PW6B95-D3(BJ)//ωB97X-D3(BJ) run on oxidative addition reaction RhCl(CO) + HF → RhHClF(CO) in the gas phase (remark: the same calculation in ωB97M-V missed its lab check on activation energies) finished: Δ‡H at 298 K (triplet PES, referenced to separated reactants) = 147.0 kJ/mol